Computed values

- 4H-SiC (P63mc, #186), N_C-P_C, 4H polytype, charge +1, spin 1/2, on the hexagonal site of C and the hexagonal site of C, about C1 symmetry, nucleus: P with 4 Si at 2.15 to 2.20 Å, part of the defect, 2.2 Å from the atom with the most spin: HSE06 (remark: sensitive to the k-mesh) net spin on the atom (in its Voronoi cell) 0.015 electrons, net s spin on the atom (in its PAW sphere) 0.005 electrons, net p spin on the atom (in its PAW sphere) 0.004 electrons, net d spin on the atom (in its PAW sphere) 0.001 electrons
- a-InGaZnO4 model prepared by cooling at 270 K/ps, O atom (bonded to 1 In and 2 Ga at 1.93 to 2.18 Å), quenched structure 1, no defects: r²SCAN with semicore states (remark: such values missed their lab check; a learned potential made the glass) quadrupole coupling C_Q of ¹⁷O 4.33 MHz
- Ir7Mg4As6 (Im-3m, #229), relaxed using the r2SCAN functional: r²SCAN + Boltzmann transport with a constant mean free path (remark: not checked against measurements) transverse orbital magnetoresistance Δρ/ρ (averaged over three axes, with field times mean free path at 100 T nm) 4.3 %, transverse orbital magnetoresistance Δρ/ρ (averaged over three axes, with field times mean free path at 1000 T nm) 57 %, longitudinal orbital magnetoresistance Δρ/ρ (averaged over three axes, with field times mean free path at 100 T nm) 2.4 %, longitudinal orbital magnetoresistance Δρ/ρ (averaged over three axes, with field times mean free path at 1000 T nm) 27 %
- aqueous deprotonation with ligand loss [CuO(H2O)4]⁺ → [Cu(OH)3(H2O)] + H2O + H⁺: ωB97M-V/SMD//B3LYP-D4 with 12 explicit outer waters (remark: this method missed its lab check; the method's mean absolute error on like measurements is 1.6 log units) pKa at 25 °C 7.0, standard Gibbs energy of reaction at 25 °C 40.0 kJ/mol
- Cu2O (Pn-3m), Cl on O's site next to a vacancy of O, charge +1: r²SCAN Bader charge of Cu (one atom 0.5 Å from the defect's centre) 0.15 e, Bader charge of Cu (mean over 3 atoms 2.8 Å from the defect's centre) 0.26 e, Bader charge of Cu (mean over 6 atoms 3.0 Å from the defect's centre) 0.57 e, Bader charge of Cu (one atom 3.2 Å from the defect's centre) 0.51 e, Bader charge of Cu (mean over 2 atoms 3.3 Å from the defect's centre) 0.51 e, Bader charge of O (one atom 3.5 Å from the defect's centre) -1.10 e
- dissociative electron capture by gaseous VO2 to give VO + O⁻: ωB97M-V//ωB97X-D3(BJ) (remark: not checked against measurements; unsure, as CCSD(T) disagrees) thermochemical threshold energy at 0 K 3.88 eV
- gaseous BBrI, name: bromoiodoboron: B2GP-PLYP-D3(BJ)//ωB97X-D3(BJ) adiabatic ionization energy 6.87 eV
- gas-phase reaction GeH3(NCO) → GeH2 + HNCO: ωB97M-V//PBE0-D3(BJ) (remark: not checked against measurements) reaction enthalpy at 298 K 177.2 kJ/mol, Gibbs energy of reaction at 298 K and 1 bar 135 kJ/mol, Gibbs energy of reaction at 500 K and 1 bar 105 kJ/mol, Gibbs energy of reaction at 700 K and 1 bar 75 kJ/mol
- H-occupied O vacancy in amorphous In-Zn oxide with In:Zn = 1:3, averaged over sites, Fermi level at E_C, chemical potentials from ½O2 and ½H2: HISS (remark: a learned potential made the glass; not checked against measurements; some of its traps are shallow in r2SCAN, and may ionise in a larger cell) formation energy (charge -1) 4.97 eV
- gas-phase negative ion formation via e⁻ + RuClBr → RuCl⁻ + Br: ωB97M-V//ωB97X-D3(BJ) (remark: not checked against measurements) thermochemical threshold energy at 0 K 1.94 eV
- cristobalite-like GeSe2 (I-42d, #122), point defect B_i, μ_i = μ_i(pure element) for every species: rev-vdW-DF2 with HSE06 band edges (remark: a lower state may be missing; the guest may have taken a host atom's site; not checked against measurements) formation energy with Fermi level in mid gap 1.45 eV, most stable charge with Fermi level in mid gap 1 e
- sapphire (Al2O3), point defect P_Al, -1 charge state, S = 1/2, symmetry close to C3: PBEsol on HSE06 geometries net spin on all the Al atoms 0.03 electrons, net spin on all the O atoms 0.33 electrons, net spin on all the P atoms 0.64 electrons
- the gas-phase dissociative ionization e⁻ + FeBr2(CO) → FeBr2⁺ + CO + 2 e⁻: ωB97M-V//ωB97X-D3(BJ) (remark: not checked against measurements) thermochemical threshold energy at 0 K 10.52 eV
- gas-phase ion-pair formation e⁻ + AlH2(SiMe3) → AlH2⁻ + SiMe3⁺ + e⁻: PBE0-D3(BJ)//ωB97X-D3(BJ) (remark: not checked against measurements) thermochemical threshold energy at 0 K 8.04 eV
- Cl substituting for Mo at the coincidence interface of tetragonal MoSi2(110) with N-terminated wurtzite AlN(000-1), one solute atom per 0.71 nm², with AlN strained -2.8% and -3.1% to fit a 4:9 surface-cell match at 0.1° rotation: r²SCAN (remark: this method missed its lab check; an idealized interface, with no sites tried inside the AlN; the conductor would break within itself first; the fracture surfaces are metastable) Rice-Wang change in the work of separation per solute atom (negative if embrittling) (solute on the MoSi2 fracture surface) -5.69 eV, change in the work of separation per area (solute on the MoSi2 fracture surface) -1.29 J/m²
- gas-phase reaction SnCl3(SH) → SnCl3 + SH: a collision-limit estimate on CCSD(T)//PBE0-D3(BJ) (remark: not checked against measurements) log10 of an upper bound on the high-pressure rate constant in s⁻¹ (200 °C) -13.6, log10 of an upper bound on the high-pressure rate constant in s⁻¹ (300 °C) -8.2, log10 of an upper bound on the high-pressure rate constant in s⁻¹ (400 °C) -4.4
- wurtzite Ga0.75Sc0.25N with Gd on 8.33% of the cation sites, stress-free, one quasi-random Ga32Sc12Gd4N48 cell, single domain: HSE06 (remark: the same calculation in r2SCAN+rVV10 missed its lab check) piezoelectric constant d33 12.9 pm/V, piezoelectric constant d31 -5.0 pm/V, piezoelectric constant d15 -3.5 pm/V, piezoelectric constant d33,f of a clamped film (along c) 7.82 pm/V
- first transition state in the aqueous cleavage of the Si-Si bond of SiH(SiH3)2-SiH3 (a cluster model of silicon) by water (helped by H3PO4), 3 further explicit waters, etchant at 1 mol/L, associative path; at this point: Si-O forms and 2 H transfers: B3LYP-D4/C-PCM Si-Si distance (bond to the leaving group) 2.519 Å, magnitude of the imaginary frequency 603 cm-1, Si-O distance (forming bond) 1.938 Å, angle between the forming bond and the bond to the leaving group 171 degrees
- amorphous In-Ga-Zn-O (In:Ga:Zn = 1:2:1), random atom, in the absence of defects: r²SCAN ΔSCF (remark: not checked against measurements; a learned potential made the glass) core-level In 3d binding-energy shift (relative to its element's mean in the defect-free film, highest of 8 sites) 0.59 eV, scatter (1σ) of the core-level In 3d binding-energy shift (over 8 sites) 0.36 eV, core-level In 3d binding-energy shift (relative to its element's mean in the defect-free film, mean over the 5 sites where it's bonded to 5 O) 0.24 eV, core-level In 3d binding-energy shift (relative to its element's mean in the defect-free film, mean over the 3 sites where it's bonded to 6 O) -0.26 eV, core-level O 1s binding-energy shift (relative to its element's mean in the defect-free film, mean over 32 sites) 0.06 eV, core-level O 1s binding-energy shift (relative to its element's mean in the defect-free film, lowest of 32 sites) -0.84 eV
- Au vacancy on Al-terminated fluorite AuAl2(111), unreconstructed, termination with the lowest surface energy: r²SCAN (remark: not checked against measurements; its lowest form is Al vacancy plus Al on Au's site; this ideal face wouldn't be stable in equilibrium) effective formation energy (against the bulk, stoichiometric crystal at 300 °C) 1.15 eV
- cleavage of hydrogen from surface-bound H2O, with OH and H both staying adsorbed, on θ-CuAl2(001) terminated by aluminum: harmonic transition-state theory on r²SCAN+rVV10//rev-vdW-DF2 (remark: the same calculation in rev-vdW-DF2 missed its lab check on barriers) log10 of the forward rate constant in s⁻¹ (200 °C) 10.6, log10 of the forward rate constant in s⁻¹ (300 °C) 11.0, log10 of the forward rate constant in s⁻¹ (400 °C) 11.2, log10 of the backward rate constant in s⁻¹ (300 °C, per site at unit coverages) 0.7, log10 of the reaction probability per collision from the gas (300 °C) 0.0
- amorphous HfO2 with 6.7×10¹⁴ F atoms/cm², reaction Hf* + 4 F* + 4 CH3OH(g) → Hf vacancy + Hf(OCH3)4(g) + 4 HF(g) at a top Hf atom (originally bonded to 5 F and 1 O), surface area of 1.19 nm² per cell: rev-vdW-DF2//r²SCAN+rVV10 (remark: r2SCAN+rVV10 missed its lab check on which materials etch; one patch of a glass that a learned potential made; the surface is metastable, as it has a lower form) overall reaction energy per atom removed 5.18 eV
- F_O in orthorhombic Hf0.5Zr0.5O2 between TiN(111) electrodes with 5.6 extra O per nm², at interface 1, 2.0 Å away from the last atomic plane of the electrode, bonded to 2×Hf and 3×Ti, 6.3×10¹³ cm⁻²: PBEsol (remark: one site in one model; the defect moves or rebonds away from this site; not checked against measurements) formation energy at the electrode's Fermi level (against F2 molecules and O2 molecules) 1.45 eV
- dried non-crystalline SiO2 featuring exposed, strained Si sites and free OH groups at an areal density of 1.4 nm⁻², reaction O-H* + Ge2H6 → O-GeH2(GeH3)* + H2, 1.45 nm² slab cell, gas phase at 10 Pa: transition-state theory on optB88-vdW//r²SCAN+rVV10 (remark: r2SCAN+rVV10 missed its lab check on sticking probabilities; one patch of a glass that a learned potential made; the slab has a lower form; with estimated vibrations) log10 of the rate constant of the reaction from the adsorbed state in s⁻¹ (250 °C) -6.3
- 5-cation-layer rutile (P42/mnm) TiO2(100) slab in vacuum, pristine surface: r²SCAN+rVV10 (remark: not checked against measurements) surface stress along the cell's 2.95 Å edge (positive if tensile) 1.99 N/m, surface stress perpendicular to the cell's 2.95 Å edge (positive if tensile) -1.25 N/m, magnitude of the shear surface stress along the cell's 2.95 Å edge 0.06 N/m
- SiH2Cl2* → SiHCl2* + H* on Mo(110): r²SCAN+rVV10//rev-vdW-DF2 (remark: not checked against measurements) reaction energy (each species adsorbed separately) -0.26 eV
- gas-phase dissociative electron attachment e⁻ + FeCpH → FeH + Cp⁻: CCSD(T)//ωB97X-D3(BJ) (remark: not checked against measurements; spin-contaminated) thermochemical threshold energy at 0 K 2.26 eV
- TaN(001)–amorphous Al2O3–TaN(001) junction with O added at an areal density of 4.8 nm⁻², O atom (bonded to 1 Al at 1.75 Å and 1 Ta at 1.86 Å with an angle of 132°; 3.4 Å from the defect's centre; 2.0 Å into the amorphous Al2O3 from the electrode's outer plane) at an O vacancy (2.0 Å into the amorphous Al2O3 from the electrode's outer plane) in a stack: r²SCAN ΔSCF (remark: atoms' shifts narrowly missed their lab check; one small model of the interface; the stack has a lower, rebuilt form; a lower structure may be missing; the shift's zero is unsure by a few tenths of an eV) core-level O 1s binding-energy shift (relative to the mean line 3 to 5.5 Å from the metal in the amorphous Al2O3 without the defect) -1.13 eV
- amorphous MoO3 with an OH density of 4.1 nm⁻², as a model of native Mo oxide, reaction Ru(tmm)(CO)3 → Ru(tmm)(CO)2* + CO (Ru(tmm)(CO)3 = tricarbonyl(trimethylenemethane)ruthenium) at a full inhibitor layer of 3-hexyne (bound by hexyne + H* → C6H11*; 2.7 per nm²), less one molecule per cell,, A = 1.46 nm² per cell: optB88-vdW//r²SCAN+rVV10 (remark: not checked against measurements; one patch of a glass that a learned potential made) reaction energy (from the separated reactants to the adsorbed products) 0.69 eV, reaction energy (from the separated reactants to the separated products) 0.66 eV
- SnSrP (P4/nmm, #129), relaxed using the r2SCAN functional: r²SCAN (remark: without dispersion, so weakly bound layers or chains may lie too far apart) ballistic conductance per area (across the (001) plane) 0.143 ×10¹⁵ S/m², ballistic conductance per area (across the (100) plane) 0.351 ×10¹⁵ S/m², ballistic conductance per area (across the (110) plane) 0.328 ×10¹⁵ S/m², ballistic conductance per area (across the (101) plane) 0.321 ×10¹⁵ S/m², ballistic conductance per area (across the (111) plane) 0.315 ×10¹⁵ S/m²
- gas-phase reaction CH3CH(CH3)NCCHNC(CH3)CH3 → CH3C(CH3)NCHCNH + CH3CHCH2: r²SCAN-D4//PBE0-D3(BJ) (remark: not checked against measurements) reaction enthalpy at 298 K 89.7 kJ/mol
- ligand-elimination step Rh(CH2CHCHCH2)* + O* → Rh* + CH2CHCHCH2O* on Rh(211): optB88-vdW//rev-vdW-DF2 (remark: the same calculation in rev-vdW-DF2 missed its lab check; the saddle is only one stage's, and another may be higher; DFT didn't follow the whole path) activation barrier from the separately adsorbed reactants 1.86 eV